Computed values

r2SCAN+rVV10 run on GaBiS3 [P21/m, no. 11] finished: net magnetization = 0.0 μ_B/atom
r2SCAN run on WC-type HfS [P-6m2] finished: net magnetization = 0.0 μ_B/atom
r2SCAN+U run on A-site-ordered perovskite Fe4Cu3NdO12 (remark: 4f moments left out) finished: net magnetization = 0.0 μ_B/atom
PBEsol run on CeSrH4 [P4/mmm, no. 123] finished: net magnetization = 0.0 μ_B/atom
r2SCAN run on SnIn2CaN4 [I-42m, no. 121] finished: net magnetization = 0.0 μ_B/atom
r2SCAN run on MnBa2S3 [Pnma, no. 62] finished: net magnetization = 0.0 μ_B/atom
r2SCAN run on Th3Cr2N6 [I4/mmm, no. 139] finished: net magnetization = 0.0 μ_B/atom
r2SCAN run on Hf2GaSi [P21/m] finished: net magnetization = 0.0 μ_B/atom
r2SCAN run on In4Sc2O9 [P-3c1, no. 165] finished: net magnetization = 0.0 μ_B/atom
r2SCAN run on Ga3Ni2Y [P6/mmm, no. 191] finished: net magnetization = 0.0 μ_B/atom
r2SCAN run on Al2Ge2O7 [C2/c] finished: net magnetization = 0.0 μ_B/atom
r2SCAN run on KGaH4 [Pnma] finished: net magnetization = 0.0 μ_B/atom
r2SCAN+rVV10 run on SbSiSe [C2/m, no. 12] finished: net magnetization = 0.0 μ_B/atom
r2SCAN run on PdMn2B [Cmcm, no. 63] finished: net magnetization = 0.0 μ_B/atom
r2SCAN+rVV10 run on C4P2F12 [P-1] finished: net magnetization = 0.0 μ_B/atom
r2SCAN+rVV10 run on diamond cubic Si finished: net magnetization = 0.0 μ_B/atom
r2SCAN run on D022-TiGa3 [I4/mmm] finished: net magnetization = 0.0 μ_B/atom
r2SCAN run on RhNiP [P4/nmm, no. 129] finished: net magnetization = 0.0 μ_B/atom
r2SCAN run on Al2Ag9Sr [I41/amd, no. 141] finished: net magnetization = 0.0 μ_B/atom
r2SCAN+rVV10 run on Ba5Sb2O2 [P4/mmm, no. 123] finished: net magnetization = 0.0 μ_B/atom
r2SCAN run on LaB4 [P4/mbm] finished: net magnetization = 0.0 μ_B/atom
r2SCAN+rVV10 run on Cu3AsTe4 [I-42m, no. 121] finished: net magnetization = 0.0 μ_B/atom
r2SCAN+U run on CoMgAs2O7 [P21/c, no. 14] finished: net magnetization = 0.0 μ_B/atom
r2SCAN+rVV10 run on ZnK2Te2 [Ibam, no. 72] finished: net magnetization = 0.0 μ_B/atom